Computed values

- Ru(EtCp)2 adsorbed on hydroxylated bixbyite In2O3(111), with 3.4 bridging OH per nm², coverage 0.56 per nm², intact: r2SCAN+rVV10 shortest nonbonded Ru···H distance between adsorbate Ru and surface H 2.69 Å, largest change in Ru-C bond length on adsorption 0.014 Å
- RuCp2 adsorbed on hydroxylated monoclinic ZrO2(001), with 7.5 bridging OH per nm², coverage 0.93 per nm², intact: r2SCAN+rVV10 shortest nonbonded Ru···H distance between adsorbate Ru and surface H 2.61 Å, largest change in Ru-C bond length on adsorption 0.024 Å